Pr5GeSi2 in I4/mcm was studied in r²SCAN, where its Si 3p orbital occupancy per atom equals 2.9 and its centroid of the occupied Si 3p PDOS (EF = 0) equals -2.22 eV.
Within r²SCAN, orthorhombic Na2UMo2O10 in P212121, No. 19 is found to have a U 6d orbital occupancy per atom of 1.6, a centre of gravity of the occupied U 6d states with respect to the top of the valence band of -3.18 eV, a U 5f orbital occupancy per atom of 2.6, a centre of gravity of the occupied U 5f states with respect to the top of the valence band of -1.65 eV, a Mo 4d orbital occupancy per atom of 3.4 and a centre of gravity of the occupied Mo 4d states with respect to the top of the valence band of -3.52 eV.
Within r²SCAN, monoclinic Tl2BaCdF6 in P21/c, No. 14 is found to have a Cd 4d orbital occupancy per atom of 10, a centre of gravity of the occupied Cd 4d states with respect to the top of the valence band of -5.37 eV, a F 2p orbital occupancy per atom of 5.7 and a centre of gravity of the occupied F 2p states with respect to the top of the valence band of -2.16 eV.
orthorhombic Mg5Au in Cmcm, No. 63 was studied in r²SCAN, where its Au 5d orbital occupancy per atom equals 9.8 and its centroid of the occupied Au 5d PDOS (EF = 0) equals -5.25 eV.
monoclinic (H3O)SbBr6·2H2O in P21/c, No. 14 was studied in r2SCAN+rVV10, where its H 1s orbital occupancy per atom equals 0.4, its centre of gravity of the occupied H 1s states with respect to the top of the valence band equals -8.19 eV, its Br 4p orbital occupancy per atom equals 5.3 and its centre of gravity of the occupied Br 4p states with respect to the top of the valence band equals -1.38 eV.
Within r²SCAN, trigonal Ba3ThZr2O9 in P-3m1, No. 164 is found to have a Zr 4d orbital occupancy per atom of 1.8, a centre of gravity of the occupied Zr 4d states with respect to the top of the valence band of -2.67 eV, an O 2p orbital occupancy per atom of 5.0 and a centre of gravity of the occupied O 2p states with respect to the top of the valence band of -1.61 eV.
TlSO2Cl in P21 was studied in r2SCAN+rVV10, where its Tl 6s orbital occupancy per atom equals 2.0, its centre of gravity of the occupied Tl 6s states with respect to the top of the valence band equals -2.57 eV, its Tl 6p orbital occupancy per atom equals 0.5, its centre of gravity of the occupied Tl 6p states with respect to the top of the valence band equals -2.53 eV, its S 3p orbital occupancy per atom equals 2.3 and its centre of gravity of the occupied S 3p states with respect to the top of the valence band equals -5.68 eV.
monoclinic Ba2PdTeO6 in C2/m, No. 12 was studied in r²SCAN, where its Ba 5p orbital occupancy per atom equals 5.9, its centre of gravity of the occupied Ba 5p states with respect to the top of the valence band equals -11.65 eV, its Pd 4d orbital occupancy per atom equals 8.5, its centre of gravity of the occupied Pd 4d states with respect to the top of the valence band equals -2.55 eV, its Te 5s orbital occupancy per atom equals 0.7 and its centre of gravity of the occupied Te 5s states with respect to the top of the valence band equals -9.99 eV.
CsHg2InI4 in P1 was studied in r2SCAN+rVV10, where its In 5p orbital occupancy per atom equals 1.7, its I 5p orbital occupancy per atom equals 5.3 and its centre of gravity of the occupied I 5p states with respect to the top of the valence band equals -1.60 eV.
HfAu4Zn2 in R-3m was studied in r²SCAN, where its Hf 5d orbital occupancy per atom equals 3.4, its centroid of the occupied Hf 5d PDOS (EF = 0) equals -3.22 eV, its Au 5d orbital occupancy per atom equals 9.7, its centroid of the occupied Au 5d PDOS (EF = 0) equals -4.97 eV, its Zn 3d orbital occupancy per atom equals 10 and its centroid of the occupied Zn 3d PDOS (EF = 0) equals -7.84 eV.
rhombohedral Ba2RuIrO6 in R-3m, No. 166 was studied in r²SCAN, where its O 2p orbital occupancy per atom equals 5.0 and its centre of gravity of the occupied O 2p states with respect to the top of the valence band equals -4.14 eV.
amarantite Fe2O(SO4)2·7H2O was studied in r2SCAN+U+rVV10, where its O 2p orbital occupancy per atom equals 5.0 and its centre of gravity of the occupied O 2p states with respect to the top of the valence band equals -3.26 eV.
orthorhombic Ti3PdN in Cmcm, No. 63 was studied in r²SCAN, where its Ti 3d orbital occupancy per atom equals 2.7, its centroid of the occupied Ti 3d PDOS (EF = 0) equals -2.08 eV, its Pd 4d orbital occupancy per atom equals 9.2, its centroid of the occupied Pd 4d PDOS (EF = 0) equals -3.99 eV, its N 2p orbital occupancy per atom equals 4.2 and its centroid of the occupied N 2p PDOS (EF = 0) equals -5.37 eV.
Within r²SCAN, RhPdPt in Pmmn is found to have a Rh 4d orbital occupancy per atom of 8.1, a centroid of the occupied Rh 4d PDOS (EF = 0) of -2.94 eV, a Pd 4d orbital occupancy per atom of 9.2, a centroid of the occupied Pd 4d PDOS (EF = 0) of -2.80 eV, a Pt 5d orbital occupancy per atom of 8.9 and a centroid of the occupied Pt 5d PDOS (EF = 0) of -3.51 eV.
Within r2SCAN+rVV10, tetragonal Ba4Ga2Te2S5 in P4/mbm, No. 127 is found to have a Ba 5p orbital occupancy per atom of 6.0, a centre of gravity of the occupied Ba 5p states with respect to the top of the valence band of -12.28 eV, a Ga 4s orbital occupancy per atom of 1.0, a centre of gravity of the occupied Ga 4s states with respect to the top of the valence band of -7.03 eV, a Ga 4p orbital occupancy per atom of 1.9 and a Te 5s orbital occupancy per atom of 1.7.
Within r²SCAN, trigonal Sc4CSb2N in P-3m1, No. 164 is found to have a Sc 3d orbital occupancy per atom of 1.8, a centroid of the occupied Sc 3d PDOS (EF = 0) of -2.71 eV, a C 2p orbital occupancy per atom of 3.5, a centroid of the occupied C 2p PDOS (EF = 0) of -2.36 eV, a Sb 5s orbital occupancy per atom of 1.7 and a centroid of the occupied Sb 5s PDOS (EF = 0) of -9.92 eV.
Within r²SCAN, orthorhombic ordered RhSn0.5Ge0.5 in Pmmn, No. 59 is found to have a Rh 4d orbital occupancy per atom of 8.4, a centroid of the occupied Rh 4d PDOS (EF = 0) of -2.83 eV, a Sn 5s orbital occupancy per atom of 1.4, a centroid of the occupied Sn 5s PDOS (EF = 0) of -7.69 eV, a Sn 5p orbital occupancy per atom of 2.4 and a centroid of the occupied Sn 5p PDOS (EF = 0) of -3.39 eV.
K3LaEr2Se6 in C2/m was studied in r2SCAN+rVV10, where its Se 4p orbital occupancy per atom equals 4.9 and its centre of gravity of the occupied Se 4p states with respect to the top of the valence band equals -1.42 eV.
Within r²SCAN, orthorhombic BaPbP2O7 in Pnma, No. 62 is found to have a Ba 5p orbital occupancy per atom of 5.9, a centre of gravity of the occupied Ba 5p states with respect to the top of the valence band of -9.71 eV, a Pb 6s orbital occupancy per atom of 1.9, a centre of gravity of the occupied Pb 6s states with respect to the top of the valence band of -4.74 eV, a Pb 6p orbital occupancy per atom of 0.8 and a centre of gravity of the occupied Pb 6p states with respect to the top of the valence band of -3.07 eV.
Within r2SCAN+rVV10, monoclinic SrAuScTe3 in P21/m, No. 11 is found to have an Au 5d orbital occupancy per atom of 9.8, a centre of gravity of the occupied Au 5d states with respect to the top of the valence band of -4.49 eV, a Sc 3d orbital occupancy per atom of 1.7, a centre of gravity of the occupied Sc 3d states with respect to the top of the valence band of -2.67 eV, a Te 5s orbital occupancy per atom of 1.8 and a centre of gravity of the occupied Te 5s states with respect to the top of the valence band of -11.39 eV.
monoclinic Hf2TiSe4 in C2/m, No. 12 was studied in r²SCAN, where its Hf 5d orbital occupancy per atom equals 3.0, its Ti 3d orbital occupancy per atom equals 2.9, its centroid of the occupied Ti 3d PDOS (EF = 0) equals -1.85 eV, its Se 4p orbital occupancy per atom equals 4.5 and its centroid of the occupied Se 4p PDOS (EF = 0) equals -4.42 eV.
Within r²SCAN, tetragonal ordered Nb2W0.5Mo2.5 in P4/mmm, No. 123 is found to have a Nb 4d orbital occupancy per atom of 4.1, a centroid of the occupied Nb 4d PDOS (EF = 0) of -2.18 eV, a W 5d orbital occupancy per atom of 4.8, a centroid of the occupied W 5d PDOS (EF = 0) of -2.74 eV, a Mo 4d orbital occupancy per atom of 5.2 and a centroid of the occupied Mo 4d PDOS (EF = 0) of -2.19 eV.
hexagonal BaLuGe4N7 in P63mc, No. 186 was studied in r²SCAN, where its Ba 5p orbital occupancy per atom equals 5.9, its centre of gravity of the occupied Ba 5p states with respect to the top of the valence band equals -11.53 eV, its Lu 5d orbital occupancy per atom equals 1.4, its centre of gravity of the occupied Lu 5d states with respect to the top of the valence band equals -2.82 eV, its Lu 4f orbital occupancy per atom equals 14 and its centre of gravity of the occupied Lu 4f states with respect to the top of the valence band equals -2.31 eV.
tetragonal Th2Ga in I4/mcm, No. 140 was studied in r²SCAN, where its Th 6d orbital occupancy per atom equals 2.9, its centroid of the occupied Th 6d PDOS (EF = 0) equals -1.35 eV, its Th 5f orbital occupancy per atom equals 0.4, its centroid of the occupied Th 5f PDOS (EF = 0) equals -0.90 eV, its Ga 4s orbital occupancy per atom equals 1.1 and its centroid of the occupied Ga 4s PDOS (EF = 0) equals -6.05 eV.